compound	symmetry	theory	result
Au₁₆WY₁₅ (110)	Fm3̄m, No. 225	DFT (r2SCAN)	surface energy 1.07 J/m2
cobalt(II) telluride	F4̄3m, No. 216	r2SCAN+rVV10	net moment 0.00 μB/atom
Pd₄Sr₃Sb₄ (121)	Immm, No. 71	DFT (r2SCAN)	surface energy 0.59 J/m2
TiTe₅	Cmcm, No. 63	r2SCAN+rVV10	exfoliation energy without the dispersion term 4 meV/Å²